We ran r2SCAN meta-GGA on the neutral point defect O(i) in Pt7Ni (Fm-3m) (32-site supercell) (remark: doubtful: the cells may be in different spin or electronic states, so their differences needn't come from the stated change) and found that its DOS near E_F (about ±0.4 eV) is 1.085 states/eV per atom, its spin polarisation near the Fermi level is -17.11 %, its total magnetic moment per cell is 8.472 μB and its largest on-site spin moment is 1.234 μB.
We ran GGA-PBEsol on the point defect Cr(Al) in A15 Nb3Al (on 1 of 16 sublattice sites) and found that its DOS near E_F (about ±0.4 eV) is 1.200 states/eV per atom.
We ran GGA-PBEsol on the neutral point defect v(Zr) in Zr2AgAl2 (P4/mbm) (40-site supercell) and found that its DOS near E_F (about ±0.4 eV) is 0.562 states/eV per atom.
We ran GGA-PBEsol on the point defect Ti(Co) in cubic Laves phase TaCo2 (6.25% Ti doping) and found that its DOS near E_F (about ±0.4 eV) is 1.353 states/eV per atom, its total magnetic moment per cell is 0.000 μB, its largest on-site spin moment is 0.001 μB and its spin polarisation near the Fermi level is -1.82 %.
We ran r2SCAN meta-GGA on W2MoVTe8 (Pmm2) and found that its DOS near E_F (about ±0.4 eV) is 0.324 states/eV per atom, its spin polarisation near the Fermi level is -16.48 % and its largest on-site spin moment is 1.247 μB.
We ran GGA-PBEsol on Pt substituting for Ru in NbRu2Al (Fm-3m) (1 in 16) and found that its DOS near E_F (about ±0.4 eV) is 0.380 states/eV per atom.
We ran r2SCAN meta-GGA on a neutral Ni vacancy (next to 2 Mn, 4 Ni and 6 Pt) in MnPt4Ni5 (P4/m) (30-atom cell) and found that its DOS near E_F (about ±0.4 eV) is 0.904 states/eV per atom, its spin polarisation near the Fermi level is -45.09 %, its total magnetic moment per cell is 26.53 μB and its largest on-site spin moment is 3.798 μB.
When the neutral point defect v(Hf) in HfNbZn2 (P4/mmm) (32-site supercell) is calculated with r2SCAN+D3(BJ)-ATM+SOC, the DOS near E_F (about ±0.4 eV) is 0.637 states/eV per atom.
When Ca4Pt4Si3Ge (R3) is calculated with rev-vdW-DF2, the DOS near E_F (about ±0.4 eV) is 0.298 states/eV per atom.
When Zr3CuAl3Si2 (P31m) is calculated with TM (remark: doubtful: the average over energy may be far from the value at the Fermi level itself, and can even change the other way), the DOS near E_F (about ±0.4 eV) is 0.395 states/eV per atom.
We ran rev-vdW-DF2 on the point defect Ca(Sr) (12-fold site) in Sr9In3O2 (P-3m1) (on 1 of 18 sublattice sites) and found that its DOS near E_F (about ±0.4 eV) is 0.774 states/eV per atom.
We ran DFT-LDA on the point defect Sn(Si) in Zr2Si (I4/mcm) (on 1 of 8 sublattice sites) and found that its DOS near E_F (about ±0.4 eV) is 0.628 states/eV per atom.
When Ti8Si2C3N3 (P-3m1) is calculated with LDA (VWN), the DOS near E_F (about ±0.4 eV) is 0.326 states/eV per atom.
When a neutral Al vacancy (12-fold site) in TiRhAl5 (P4/mmm) (28-atom cell) is calculated with DFT-LDA, the DOS near E_F (about ±0.4 eV) is 0.395 states/eV per atom.
We ran optB88-vdW on VRh3 (Pm-3m) and found that its DOS near E_F (about ±0.4 eV) is 0.788 states/eV per atom.
When Co6Ga5Ge (Cmmm) is calculated with r2SCAN+rVV10, the DOS near E_F (about ±0.4 eV) is 0.451 states/eV per atom, the spin polarisation near the Fermi level is 21.58 % and the largest on-site spin moment is 0.638 μB.
We ran GGA-PBEsol on a neutral Ag vacancy in ScPdAuAg (I-4m2) (32-atom cell) and found that its DOS near E_F (about ±0.4 eV) is 0.411 states/eV per atom.
When Hf4InGeN2 (P-6m2) is calculated with revTPSS, the DOS near E_F (about ±0.4 eV) is 0.377 states/eV per atom.
When FeZn2Al6 (P-62m) is calculated with DFT-LDA, the DOS near E_F (about ±0.4 eV) is 0.433 states/eV per atom.
We ran rVV10 on the neutral point defect v(Ta) in TaBSe (R-3m) (24-site supercell) and found that its DOS near E_F (about ±0.4 eV) is 0.315 states/eV per atom.
We ran HSE06 hybrid DFT on Nb substituting for Zr in Sc3ZrSn2N2 (P3m1) (1 in 4) and found that its DOS near E_F (about ±0.4 eV) is 0.300 states/eV per atom.
When the neutral point defect v(Cu) (site 1 of 5) in Cu14ZnIn (P4/mmm) (32-site supercell) is calculated with r2SCAN+SOC, the DOS near E_F (about ±0.4 eV) is 0.296 states/eV per atom.
When Ti4CoIr3Ge4 (Pm) is calculated with MS0, the DOS near E_F (about ±0.4 eV) is 0.647 states/eV per atom.
When Sc substituting for La in La2NiGa8 (Cmmm) (1 in 6) is calculated with r2SCAN meta-GGA, the DOS near E_F (about ±0.4 eV) is 0.416 states/eV per atom.